First-principles data

Formula, Space group, Method, Highest zone-centre vibration of the computed cell [cm⁻¹], Energy of mixing from ScN and AlN in the Fm-3m structure [meV/atom]
cubic ordered Sc0.25Al0.75N, "Pm-3m, cubic", MACE-MPA-0+D3(BJ) (machine-learned potential), 649.3, 202.9